Task: estimate the PBEsol result for the (10-10) surface plane of Al6SbP2As3 (space group P31m) (12.0 Å thick).
Answer: surface energy per unit area 0.78 J/m^2

Task: estimate the PBE+D3 result for the (111) surface plane of face-centered cubic Ag (11.7 Å thick) (remark: doubtful: it includes the strain energy of another functional's geometry).
Answer: surface energy per unit area 1.36 J/m^2
When Ag (Fm-3m) is measured, the mean surface energy is 1.14 J/m² (crystal-vapour).

Q: What does MACE-MPA-0 (machine-learned potential) give for the (110) surface plane of L21 SnMnNi2 (8.4 Å thick)?
A: The surface energy per unit area is 1.28 J/m^2.

Task: estimate the PET-OMat-S (machine-learned potential) result for the (11-20) surface plane of ordered Ga0.5Al0.5P0.5Sb0.5 (space group R3m) (6.2 Å thick).
Answer: surface energy per unit area 0.52 J/m^2

Task: estimate the rSCAN result for the (001) surface of rock-salt SnTe (space group Fm-3m) (12.5 Å film) (remark: doubtful: it includes the strain energy of another functional's geometry).
Answer: surface energy per unit area 0.17 J/m^2

Q: What does SevenNet-0 (machine-learned potential) give for the (110) surface plane of ordered Sc0.6Al0.4N (space group I4/mmm) (4.3 Å thick)?
A: The surface energy per unit area is 0.91 J/m^2.

Q: What does r2SCAN give for the (11-20) surface plane of EuGe2-type BaSi2 (12.2 Å thick) (remark: doubtful: it includes the strain energy of another functional's geometry)?
A: The surface energy per unit area is 0.47 J/m^2.

Task: estimate the MEAM (force field) result for the (110) surface plane of NiCo2Fe3 (space group P4/mmm) (8.1 Å thick).
Answer: surface energy per unit area 2.19 J/m^2

Q: What does MEAM (force field) give for the (110) surface of Fe2Co (space group Cmme) (4.6 Å film) (remark: doubtful)?
A: The surface energy per unit area is 2.17 J/m^2.

Q: What does PBEsol give for the (11-20) surface of InAu2Bi (space group P-6m2) (8.8 Å film)?
A: The surface energy per unit area is 0.70 J/m^2.

Task: estimate the PBE result for the (0001) surface plane of Rh3W (space group P63/mmc) (4.4 Å thick).
Answer: surface energy per unit area 2.27 J/m^2

Task: estimate the SevenNet-l3i5 (machine-learned potential) result for the (100) surface plane of Ga2AlN3 (space group Imm2) (7.9 Å thick).
Answer: surface energy per unit area 1.89 J/m^2

Task: estimate the PBE result for the (100) surface plane of Al5Mn2 (space group P4/mbm) (13.2 Å thick).
Answer: surface energy per unit area 1.65 J/m^2

Task: estimate the PBEsol result for the (11-20) surface plane of ordered NiSb0.5As0.5 (space group P-6m2) (5.6 Å thick).
Answer: surface energy per unit area 1.20 J/m^2

Q: What does PBE give for the (010) surface plane of PtGe2 (space group Pnnm) (12.4 Å thick)?
A: The surface energy per unit area is 1.07 J/m^2.

Q: What does PBE give for the (010) surface of TiSi (space group Cmmm) (10.5 Å film)?
A: The surface energy per unit area is 1.17 J/m^2.

Task: estimate the r2SCAN result for the (001) surface of cubic CsO4Cl (space group F-43m) (16.2 Å film).
Answer: surface energy per unit area 0.07 J/m^2

Task: estimate the r²SCAN+D3(BJ)-ATM result for the (11-20) surface plane of ordered GaP0.5Sb0.5 (space group R3m) (6.2 Å thick).
Answer: surface energy per unit area 0.73 J/m^2

Q: What does PET-MAD-S 1.6 (machine-learned potential) give for the (110) surface plane of HfTi2CN2 (space group I4/mmm) (4.4 Å thick)?
A: The surface energy per unit area is 1.65 J/m^2.

Q: What does r2SCAN give for the (110) surface plane of zincblende AlAs (4.1 Å thick)?
A: The surface energy per unit area is 0.69 J/m^2.

Q: What does PET-OMat-S (machine-learned potential) give for the (110) surface plane of AlCuTe2 (space group I-42d) (6.5 Å thick)?
A: The surface energy per unit area is 0.28 J/m^2.

Q: What does LDA give for the (100) surface plane of Sn4PbSe5 (space group I4/mmm) (6.3 Å thick)?
A: The surface energy per unit area is 0.63 J/m^2.

Task: estimate the PBEsol result for the (010) surface of CaZn3O4 (space group Amm2) (3.9 Å film) (remark: doubtful: the cells may differ in a second way, such as a distortion that only some of them made, so their differences needn't come from the stated change).
Answer: surface energy per unit area 2.56 J/m^2

Q: What does r²SCAN+rVV10 give for the (110) surface plane of α-Ta (13.9 Å thick) (remark: doubtful: it includes the strain energy of another functional's geometry)?
A: The surface energy per unit area is 2.81 J/m^2.
When Ta (Im-3m) is measured, the mean surface energy is 2.5 J/m² (solid at melting point).